With r2SCAN+rVV10, we obtain for Sn2SiSe4 (Cm) an electron m* at 11° relative to [101] of 0.26 m_0, a conduction-band effective mass along b of 0.44 m_0 and an electron m* at 15° relative to [10$\bar{1}$] of 0.81 m_0. With r²SCAN, we obtain for SrCu4Ag (F-43m) a N_4d(E$_{F}$) of Sr in states/(eV·Sr atom) of 0.97, a N_3d(E$_{F}$) of Cu in states/(eV·Cu atom) of 0.14 and a N_4d(E$_{F}$) of Ag in states/(eV·Ag atom) of 0.022. Calculations on Ba$_{4}$PtSeBr$_{2}$ (P2/m, #10) with HSE yield a calculated bandgap of 0.00 eV. Calculations on Ca$_{6}$Si$_{5}$N$_{2}$ (Pmmn, #59) with r²SCAN yield an average interband contribution to Im(ε) in the 800–2500 nm range of 5.4. Calculations on RbKBeI$_{4}$ (P2$_{1}$/m, #11) with r2SCAN+rVV10 yield a hole effective mass along the b axis of 0.48 m_0, an effective mass of holes in a direction inclined at 20° to [101] of 6.9 m_0 and an effective hole mass m$_{h}$ parallel to [10$\bar{1}$] of 21 m_0. With r²SCAN, we obtain for ScTiGa$_{2}$ (P4/mmm, #123) a σ$_{abs}$/V for a small spherical nanoparticle in water at λ = 400–700 nm of 14 μm²/μm³ and a σ$_{abs}$/V for a small spherical nanoparticle in water at λ = 700–1350 nm of 5.4 μm²/μm³. Calculations on Ba2CaAu3Bi4 (P-4m2) with r2SCAN+rVV10 yield an unscreened free-carrier plasma energy ħω_p of 3.52 eV, a minimum unscreened ħω_p over polarizations of 1.26 eV, a lowest-energy plasmon of 10.82 eV, a solar absorptance at zero transmittance of 52 %, a luminous transmittance T$_{lum}$ for a 10 nm thin film of 29 % and a bandwidth of hyperbolic dispersion of 0.15 eV. Calculations on Hg2PCl (Pmma) with r2SCAN+rVV10 yield a convex hull distance ΔE$_{hull}$ of 38 meV atom⁻¹, an E$_{coh}$ of 1.96 eV per atom, a ρ$_{calc}$ of 7.30 g/cm3 and a formation energy E$_{f}$ calculated with spin–orbit coupling (SOC) of -0.386 eV per atom. With r²SCAN, we obtain for copper aluminium disulphide (P$\bar{4}$m2, #115) a second-order elastic constant C$_{11}$ of 158 GPa, a second-order elastic constant C$_{12}$ of 44.4 GPa, a second-order elastic constant C$_{13}$ of 71.6 GPa, a second-order elastic constant C$_{33}$ of 117 GPa, a second-order elastic constant C$_{44}$ of 49.5 GPa and a second-order elastic constant C$_{66}$ of 21.8 GPa. Calculations on Hf2CuAs (P21/m) with r²SCAN yield a mean Bader atomic volume of hafnium of 15.2 Å3, a mean Bader atomic volume of copper of 17.5 Å3 and a mean Bader atomic volume of arsenic of 21.6 Å3. Calculations on TiNiPdPt (I$\bar{4}$m2, #119) with r²SCAN yield an ε$_{2}$^inter(3 eV) of 25 and an ε$_{2}$^inter(5 eV) of 7.5. With r2SCAN+rVV10, we obtain for C$_{16}$H$_{10}$N$_{2}$O$_{3}$ (P$\bar{1}$, #2) a cell volume per atom of 9.6 Å^3/atom. With r²SCAN, we obtain for LaIrPtP2 (P4/nmm) a CIELAB lightness L* of 68, a CIELAB a* (+ red, − green) of 1, a CIELAB b* of 2 and a C*$_{ab}$ of 2. With r²SCAN, we obtain for Ti$_{3}$Al$_{3}$C$_{5}$ (P6$_{3}$/mmc, #194) a second-order elastic constant C$_{11}$ of 447 GPa, a second-order elastic constant C$_{12}$ of 147 GPa, a second-order elastic constant C$_{13}$ of 92.6 GPa, a second-order elastic constant C$_{33}$ of 375 GPa and a second-order elastic constant C$_{44}$ of 176 GPa. With r²SCAN, we obtain for Sc$_{3}$MgPt$_{2}$ (P4/mmm, #123) an ε$_{1}$ at 633 nm of -4.5 and an imaginary dielectric function ε$_{2}$(633 nm) of 12. With HSE, we obtain for rhodium orthovanadate (Pnc2, #30) a calculated smallest direct band-gap energy E$_{g}$,dir of 1.74 eV and a calculated E$_{g}$ (with SOC) of 1.30 eV.